Computed values

1. hexagonal CoNb₃Te₆ (space group P6₃22): r2SCAN d_NN(Co–Te) 2.70 Å, d_NN(Nb–Te) 2.80 Å
2. cubic La₆Mg₂₃Sb (space group Fm3̄m): r2SCAN Mg–Mg nearest-neighbor distance 3.01 Å, d_NN(La–Sb) 3.19 Å